First-principles data

## tetragonal CrMo<sub>5</sub>Si<sub>2</sub> in P-4m2
r2SCAN results
electronic density of states near the Fermi level (within about 0.4 eV): 0.521 states/eV per atom

## cubic TiNbCo<sub>4</sub> in F-43m, nickel at the cobalt position, 1 out of 16
PBE results
electronic density of states near the Fermi level (within about 0.4 eV): 1.375 states/eV per atom

## orthorhombic Re<sub>2</sub>MoO<sub>9</sub> in Cmmm
LDA results
electronic density of states near the Fermi level (within about 0.4 eV): 0.303 states/eV per atom

## cubic AgIn<sub>5</sub>S<sub>8</sub>, zinc at the indium position (6-fold site), with 20% zinc
PBEsol results
electronic density of states near the Fermi level (within about 0.4 eV): 0.310 states/eV per atom